DFT results

[r2SCAN on HSE06 geometries] monoclinic hafnium(IV) oxide (No. 14), tungsten–vacancy complex (W_Hf–V_O), charge 0, spin 1, on the O site with 4 Hf at a mean 2.20 Å, about C1 symmetry, nucleus: O with 1 W at 2.16 Å and 3 Hf at 2.17 to 2.20 Å, 2.16 Å from the atom with the most spin: ¹⁷O NQCC = -1.86 MHz, spin density integrated over the atom's Voronoi cell = 0.063 electrons
[r2SCAN on HSE06 geometries] monoclinic ZrO2 (P21/c), Ge on Zr's site next to Ta on Zr's site, charge 0, spin 1/2, about C1 symmetry, nucleus: O with 1 Ta at 2.07 Å and 2 Zr at 2.12 to 2.20 Å, 2.61 Å from the atom with the most spin (remark: this charge is never the stable one): ¹⁷O NQCC = -1.30 MHz, spin density integrated over the atom's Voronoi cell = 0.062 electrons
[r2SCAN on HSE06 geometries] zircon-type hafnium(IV) silicate, copper-on-hafnium substitution (Cu_Hf), charge -1, spin 1, about C2v symmetry, nucleus: O with 1 Si at 1.63 Å, 1 Cu at 1.99 Å and 1 Hf at 2.26 Å, 1.99 Å from the atom with the most spin, mean of 2 alike: ¹⁷O NQCC = 4.56 MHz, spin density integrated over the atom's Voronoi cell = 0.119 electrons
[r2SCAN on HSE06 geometries] sapphire (aluminum(III) oxide), zinc–hydrogen complex (Zn_Al–H_i), charge +1, spin 1/2, about C1 symmetry, nucleus: O with 4 Al at 1.88 to 2.04 Å, 2.45 Å from the atom with the most spin: ¹⁷O NQCC = -1.35 MHz, spin density integrated over the atom's Voronoi cell = 0.179 electrons
[r2SCAN on HSE06 geometries] hafnium zirconate (No. 7), nitrogen–strontium complex (N_O–Sr_Hf), polar orthorhombic phase, Hf and Zr in alternate (001) planes, charge +2, spin 1/2, on the O site with 2 Hf and 1 Zr at a mean 2.11 Å, about C1 symmetry, nucleus: O with 2 Zr at 2.03 to 2.17 Å and 1 Hf at 2.14 Å, 2.59 Å from the atom with the most spin: ¹⁷O NQCC = 1.42 MHz, spin density integrated over the atom's Voronoi cell = 0.010 electrons